α-cristobalite SiO2(101) slab bearing 4.9 single silanols (≡Si-OH) per square nanometer of surface, band of the Si-O stretch of OH bonded to Al and Si (one mode per cell) at the reacting site after the step O-SiMe3* + Al2Me6 → O-Al2Me5* + SiMe4 (earlier: SiMe3(NMe2) binds at O-H and loses NMe2 as HNMe2), cell area 1.6 nm²
functional: rev-vdW-DF2
remark: the product may have lower forms
average length of the stretching bonds: 1.692 Å

gallium(III) arsenide, V_As-Te_As, spin magnetic moments of 1 and 0 μB in charge states +1 and 0, respectively
functional: HISS
remark: one charge is never the lowest (negative U); one vibration describes it poorly; such values missed their lab check
effective phonon energy ħΩ in charge state +1, along the +1/0 configuration coordinate: 10 meV
mean number of phonons emitted (Huang–Rhys factor) on relaxing in charge state 0 from the charge +1 geometry: 49
effective phonon energy ħΩ in charge state 0, along the +1/0 configuration coordinate: 12 meV
FWHM at 0 K of the luminescence from electron capture by a centre of charge +1: 0.10 eV

clean Ru(0001), band of the rock of CH3 bonded to Si (mixed with the rock of CH3 bonded to Ru and Si; one mode per cell) at the reacting site before the step Cl* + SiMe3* → SiMe3Cl (earlier: SiMe3Cl dissociates at its bond to Cl), cell area 1.0 nm²
functional: PBEsol
remark: not checked against measurements
IR band intensity per simulation cell (electric field along the surface normal): 0.1 km/mol

amorphous oxide of Ga and Zn in the atomic ratio 2:1, Ga atom (bonded to 4 O; 3.97 Å from the defect) at an O vacancy (charge 0; the missing O was bonded to 2 Ga and 1 Zn; nearest metals Ga at 1.2 Å, Ga at 1.5 Å, Zn at 2.7 Å, Ga at 3.5 Å and Zn at 3.6 Å)
functional: HSE06 on r2SCAN geometries
remark: such values missed their lab check; a learned potential made the glass; includes a lasting rearrangement of the glass
gallium-71 quadrupolar coupling C_Q: -18.7 MHz

baddeleyite (zirconium dioxide), Ge_Zr-Ge_Zr, charge 0, atom: Ge with 6 O at 1.87 to 2.28 Å, part of the defect
functional: HSE06 ΔSCF on r2SCAN geometries
remark: such values missed their lab check
Ge 2p core-level binding energy shift relative to substitutional Ge on the Zr site in charge state 0: -0.12 eV

monoclinic hafnia, V_O-V_Hf, 3-fold Hf-coordinated O site, mean distance 2.08 Å, total magnetic moment 1 μB for q = +1 and 0 μB for q = 0
functional: HISS
remark: such values missed their lab check
FWHM at 0 K of the luminescence from electron capture by a centre of charge +1: 0.51 eV

β-Si3N4(10-10) with 4.5 × 10¹⁴ NH2/cm² and 4.5 × 10¹⁴ NH/cm², etch step (*N)3SiF + H2O(g) → (*N)2SiF(OH) + *NH (H2O breaking the Si-N back bond), 1.32 nm² surface cell
functional: RPBE//r2SCAN+rVV10
remark: not checked against measurements
reactant adsorption energy (negative if bound): -0.31 eV
net energy change from non-interacting reactants to product at the preferred site among those tested: 0.10 eV

gaseous MoCl2(NCMe), name: (acetonitrile)dichloromolybdenum
functional: binary-encounter-Bethe (BEB) theory on G0W0 levels//ωB97X-D3(BJ)
remark: not checked against measurements
peak total electron-impact ionisation cross-section: 18.7 Å²
electron energy E_max at peak ionization cross section: 72 eV

cubic boron arsenide (space group #216), V_B-C_As, charge -1, C3v symmetry, local vibrational mode: the 2nd highest of 5, mostly of atoms other than the defect's C, 2-fold degenerate, in a phonon gap
functional: r2SCAN
remark: the ground state's spin is unsure; another spin is lower in r2SCAN
largest single-atom fractional contribution to the mode kinetic energy among the 3 B neighbors 1.63 Å away from the C of the defect: 0.28
fraction of the mode's kinetic energy on a B atom 1.63 Å from the defect's C atom (2nd largest fraction among 3 such atoms): 0.27
mode KE fraction on one B at 1.63 Å from defect C (3rd highest of 3 values): 0.27

amorphous In-Ga-Zn oxide (In:Ga:Zn = 1:4:1), O atom (bonded to 1 In and 2 Ga; 2.85 Å from the defect) at interstitial H (charge -1; as a hydroxyl; nearest metals Ga at 2.4 Å, Zn at 2.5 Å, Ga at 2.8 Å, In at 2.8 Å and Zn at 3.0 Å)
functional: LAK on r2SCAN geometries
remark: such values missed their lab check; a learned potential made the glass; metals trap two of the electrons, and in HSE06 such forms are almost never as stable as charge +1
C_Q (e²qQ/h) of ¹⁷O: 5.23 MHz

silicon, In_Si-Au_Si, charge 0, spin 1, about C3v symmetry, nucleus: Si with 3 Si at 2.34 to 2.36 Å and 1 Au at 2.40 Å, 2.4 Å from the atom with the most spin, mean of 3 alike
functional: HSE06
remark: the ground state is unsure; the isotropic part lacks core polarization
²⁹Si A-tensor principal component of least magnitude: -21.5 MHz
²⁹Si hyperfine parameter A2 (principal values ordered by magnitude): -21.9 MHz
largest-magnitude principal component of A(²⁹Si): -67.0 MHz

interstitial H in amorphous In-Mg oxide (In:Mg = 5:1), 145-atom sample no. 6
functional: HSE06 + transition-state theory with r2SCAN prefactors
remark: a learned potential made the glass; the activation energy is too high, to judge by measurements on In-Ga-Zn oxides
Arrhenius activation energy of the defect diffusivity (q = +1, 100–400 °C): 1.52 eV
log₁₀(D₀ / cm² s⁻¹) for charge state +1, 100–400 °C: -1.2